Calculated properties

Zn4Hg2Cd2P4BrCl3 in Fmm2, orthorhombic; LDA (remark: doubtful: it includes the strain energy of another functional's geometry); mixing energy relative to CdHgZn2P2Br2 and CdHgZn2P2Cl2 in the Pmm2 structure -0.228 meV per atom